At the r2SCAN level, intermetallic Ba2Pt [P42/mnm, No. 136] shows a hyperbolic bandwidth of 0.00 eV and a mean interband ε″ (800–2500 nm) of 21.

At the r2SCAN level, intermetallic La8Cu2Au [C2/m, No. 12] shows a per-atom electron population of the occupied La(5d) states of 2.3, an occupied La 5d band centre relative to EF of -1.23 eV, a per-atom electron population of the occupied La(4f) states of 0.1, an occupied La 4f band centre relative to EF of -1.02 eV, a per-atom electron population of the occupied Cu(3d) states of 9.6 and an occupied Cu 3d band centre relative to EF of -3.25 eV.

According to r2SCAN, intermetallic BaPt3Ga4 [P4/mmm, No. 123] has a per-atom electron population of the occupied Ga(4p) states of 2.1 and an occupied Ga 4p band centre relative to EF of -3.81 eV.

According to r2SCAN+U shifted to the HSE06 gap, lithium manganese oxide (Li2Mn5O10) [P-1, No. 2] has a n∞ of 2.52, a high-frequency dielectric constant of 6.35, an index of refraction at 589 nm of 3.90, an optical anisotropy Δn in the long-wavelength limit of 0.428, a Δn(589 nm) of 2.935 and a threshold energy for direct absorption of 1 per micrometer of 2.06 eV.